First-principles data

Q: What does binary-encounter-Bethe (BEB) theory on G0W0 levels//ωB97X-D3(BJ) give for gaseous CF4 (name: carbon tetrafluoride) (remark: this method missed its lab check)?
A: The maximum total electron-impact ionization cross section is 5.97 Å².

Task: estimate the RPBE//rev-vdW-DF2 result for the reaction MoOCl4* → MoOCl3* + Cl* on Mo(321) precovered with 5.4 Al per nm² (1.11 nm² cell) (remark: an adsorbed state may be short-lived; it may split as it lands; the top lies below the separated reactants or products).
Answer: reaction barrier measured from the adsorbed reactant -0.04 eV

Q: What does rev-vdW-DF2 give for adsorbed Al(CH3)Cl2 on Al-terminated Ni2Al3(10-11)?
A: The minimum Al(ads)-Al(surf) bond distance is 2.54 angstrom, the minimum bond length from adsorbed-species chlorine to surface aluminum is 2.38 angstrom, the Al-C bond length of the adsorbed species is 1.96 angstrom, the C-H bond length of the adsorbed species is 1.10 angstrom and the Al-Cl bond length of the adsorbed species is 2.37 angstrom.

Q: What does rev-vdW-DF2//r2SCAN+rVV10 give for CF2 on the (101) surface of α-cristobalite SiO2 carrying 4.9 NH2 groups per nm² (adsorbed without dissociation, 0.61/nm²) (remark: not checked against measurements; the surface is metastable, as it has a lower form; at best metastable, as a reacted form is lower in r2SCAN+rVV10)?
A: The energy of adsorption, negative when adsorption is favorable is -0.57 eV.

Task: estimate the HSE06 on r2SCAN geometries result for a Ga atom (bonded to 5 O; 3.68 Å from the defect) at an O vacancy (charge 0; the missing O was bonded to 2 Ga and 1 Zn; nearest metals Ga at 1.4 Å, Zn at 1.7 Å, Ga at 1.8 Å, Zn at 3.3 Å and Ga at 3.5 Å) in amorphous gallium-zinc oxide (2:1 Ga:Zn) (remark: such values missed their lab check; a learned potential made the glass).
Answer: nuclear quadrupole coupling constant C_Q of ⁷¹Ga -10.3 MHz

Task: estimate the PBEsol at r2SCAN's lattice result for B on Al's site next to Mg on Al's site in wurtzite AlN (P63mc) (charge 0, Cs symmetry).
Answer: minimum B-N bond distance at the defect site 1.474 angstrom

Q: What does rev-vdW-DF2 give for the band of the Al-O stretch of O bonded to Al, Ga and In (mixed with the Ga-O stretch of O bonded to Al, Ga and In; the higher in wavenumber of 2 such; one mode per cell) at the reacting site after the step O-H* + O-AlMe2* → (O)2AlMe* + CH4 (earlier: AlMe3 monomer binds at O-H and loses Me as CH4) on amorphous InGaZnO4 with 6.9 OH per nm² (1.2 nm² cell) (remark: such values missed their lab check in r2SCAN+rVV10; one small patch, and a learned potential made the glass; the product may have lower forms)?
A: The ν̃_harm is 747 1/cm.

Q: What does PBEsol with spin-orbit coupling give for a CuLaP2S6 monolayer isostructural with monolayer CuInP2S6 (relaxed from a polar starting point, downward polarization) (remark: not checked against measurements; another form is lower than the polar one)?
A: The calculated electronic band gap is 1.9 eV.

Q: What does PBEsol on r2SCAN geometries give for Hf_W substitutional defect in amorphous W50Si20N30 (averaged over sites) (remark: not checked against measurements; a learned potential made the glass)?
A: The substitution energy with bulk Hf and bulk W as reference states is -1.56 eV.

Task: estimate the rev-vdW-DF2 result for Sc_Ru in RuSi(110) (CsCl type, Ru/Si termination, depth 4.2 Å) (remark: this method missed its lab check on pure metals).
Answer: substitution energy E_sub (Sc on the Ru site, elemental solid reference states) 1.20 eV

Q: What does PBEsol ΔSCF on HSE06 geometries give for an O atom (bonded to 1 Ga at 1.95 Å, 1 W at 1.96 Å and 1 Zn at 2.00 Å; bonded to the added W; 1.6 Å into the amorphous InGa3Zn2O8 from the interface) at W on Ga's site with added H (charge +4; 2.5 Å into the amorphous InGa3Zn2O8 from the interface) in a stack of amorphous Al2O3/amorphous InGa3Zn2O8 heterostructure (remark: atoms' shifts narrowly missed their lab check; one small model of the interface; includes a wider rearrangement of the stack; an unsure alignment; a lower structure may be missing)?
A: The O 1s BE shift (reference: mean peak position inside the amorphous InGa3Zn2O8, defect absent) is 0.58 eV, the O 1s binding energy shift due to initial-state effects, relative to the line averaged over the interior of the amorphous InGa3Zn2O8 before the defect is introduced is 0.64 eV and the final-state contribution to the O 1s core-level shift relative to the mean line inside defect-free amorphous InGa3Zn2O8 is -0.06 eV.

Task: estimate the GGA-PBEsol result for substitutional Te solute at the (221)[1-10] Σ9 symmetric tilt grain boundary of fcc Cu (one Te atom per 0.39 nm² of GB area, tension normal to the GB at 0 K, lateral lattice parameters fixed, 80-site bicrystal, minimum width 5.1 Å, GB spacing 12 Å) (remark: not checked against measurements; a rearranged structure's, as it gave way in part first, so it may depend much on the loading steps; usually a few % past an instability).
Answer: highest normal stress reached in ideal tensile deformation 11.0 GPa

Q: What does r2SCAN+rVV10 give for the band of the bend of OH bonded to two Hf (the 3rd highest in wavenumber of 5 such; 2 modes per cell) at the reacting site before the step O-H* + RuCp2 → O-Ru(C5H5)* + CpH on hydroxyl-terminated monoclinic HfO2(-111) with 2.3 terminal and 2.3 bridged OH per nm² (cell area 1.3 nm²) (remark: not checked against measurements)?
A: The surface-normal component of the infrared intensity per cell is 7.5 km/mol.

Task: estimate the PBEsol on HSE06 geometries result for Os replacing Mg in periclase (MgO) (charge +3, spin 3/2, about Oh symmetry, nucleus: Mg with 6 O at 2.03 to 2.18 Å, 3.06 Å from the atom with the most spin, mean of 12 alike) (remark: the isotropic part lacks core polarization).
Answer: ²⁵Mg isotropic hyperfine coupling constant -0.92 MHz and axial component b of the ²⁵Mg hyperfine tensor (A_∥ = A_iso + 2b) -0.20 MHz

Q: What does r²SCAN give for an O atom (bonded to 2 In, 1 Ga and 1 Zn; 3.35 Å from the defect) at an O vacancy holding one H (charge -1; as H on metal; the missing O was bonded to 2 In, 1 Ga and 1 Zn; nearest metals Ga at 1.9 Å, Zn at 2.1 Å, In at 2.2 Å, In at 2.4 Å and In at 3.6 Å) in amorphous InGaZnO_x (In/Ga/Zn molar ratio 3/2/1) (remark: such values missed their lab check; a learned potential made the glass; it may ionize in a larger cell; metals trap two of the electrons, and in HSE06 such forms are almost never as stable as charge +1)?
A: The C_Q (e²qQ/h) of ¹⁷O is 1.57 MHz and the η (EFG) is 0.70.

Task: estimate the r²SCAN result for an O atom (bonded to 3 In and 1 Zn; 2.77 Å from the defect) at interstitial H (charge -1; as H on metal; nearest metals Zn at 1.8 Å, In at 1.9 Å, In at 2.9 Å, In at 3.3 Å and In at 3.4 Å) in amorphous InGaZnO_x (In/Ga/Zn molar ratio 10/1/1) (remark: such values missed their lab check; a learned potential made the glass; the structure isn't a minimum in HSE06; usually not the lowest form at this charge; the sign means little, as η is near 1).
Answer: C_Q (e²qQ/h) of ¹⁷O -1.91 MHz and η (EFG) 0.93

Q: What does PBEsol on rescaled r2SCAN geometries give for the Ti-F complex (substitutional Ti and off-center substitutional F on two Al sites) in Al (Fm-3m) (cell with 108 lattice sites, actual separation 4.97 Å, nominal site separation 3.99 Å, no bridging host atom, F 3-fold coordinated to Al) (remark: the same calculation in r2SCAN missed its lab check on indium's pairs in Cu and Ag; may include binding to the vacancy beside F; the interaction reaches far, so further shells and periodic images may matter; may not be converged with the k-mesh)?
A: The binding energy (positive for attraction) is 0.086 eV.

Task: estimate the HSE06-D3(BJ) on r2SCAN+rVV10 geometries result for B/1H-WSe2 (one B atom, pristine free-standing monolayer) (remark: r2SCAN+rVV10 missed the one such barrier measured; bonds of the sheet break open; the top is no saddle, but the path's highest minimum; partly strain, at r2SCAN+rVV10's lattice constant).
Answer: TS energy for crossing the sheet (free-atom reference) -2.08 eV

Task: estimate the r2SCAN+rVV10 result for antipolar orthorhombic (Pbca) Hf0.5Zr0.5O2 co-doped with 3.12 cat.% Y and 3.12 cat.% P (unstressed, disorder represented by a single Hf15Zr15YPO64 quasirandom cell) (remark: not checked against measurements).
Answer: smallest pseudocubic lattice constant 5.019 angstrom, intermediate axis length of the pseudocubic unit cell 5.091 angstrom and longest pseudocubic lattice parameter 5.260 angstrom

Task: estimate the RPBE result for an isolated Pd adatom at the A step of stepped Ni(111) (square microfacet).
Answer: E_step − E_terrace (adatom at the lower step edge) -0.722 eV

Task: estimate the HSE06 on r2SCAN geometries result for a Zn atom (neighbours O at 1.83, 1.95 and 1.95 Å; nearest metal Zn at 2.76 Å; 3.89 Å from the defect) at an O vacancy (charge +2; the missing O was bonded to 2 Ga and 1 Zn; nearest metals Zn at 2.3 Å, Ga at 2.9 Å, Ga at 2.9 Å, Zn at 3.0 Å and Zn at 3.2 Å) in amorphous gallium-zinc oxide (1:5 Ga:Zn) (remark: such values missed their lab check; a learned potential made the glass; includes a lasting rearrangement of the glass).
Answer: ⁶⁷Zn quadrupolar coupling constant C_Q 53.1 MHz and η (EFG) 0.60

Q: What does optB88-vdW//rev-vdW-DF2 give for the reaction Cu(dmap)2* → Cu(dmap)* + dmap* on Al-terminated θ-CuAl2(001) precovered with 16.4 H per nm² (1.83 nm² cell, dmap: 1-dimethylamino-2-propoxide) (remark: the same calculation in rev-vdW-DF2 missed its lab check on clean surfaces' barriers; the surface itself rearranges; a bond is so stretched that an adsorbate may be little more than its pieces; the layer rearranges into a higher form than its reference, and a lower one may exist; an adsorbed state may be short-lived; it may split as it lands; may include a further rebuilding of the surface; the top lies below the separated reactants or products)?
A: The reaction barrier measured from the adsorbed reactant is -0.01 eV.

Q: What does HSE give for Pb replacing Si in hafnon (HfSiO4) (remark: spin-orbit coupling matters here, and is left out; the host's gap may be too narrow)?
A: The (0/2−) level relative to the valence band maximum is 4.38 eV and the (0/2−) level's depth below the conduction band minimum is 2.86 eV.

Task: estimate the HISS result for oxygen vacancy (V_O) close to the interface between amorphous ZrO2 and amorphous SiO2 (2.0 Å into a-ZrO2 from interface 2, 3 Zr neighbors (E_F = E_VBM of a-ZrO2, μ set by O2 molecules)) (remark: one site in one model; a lower structure may be missing; not checked against measurements).
Answer: formation energy (q = +2) -4.70 eV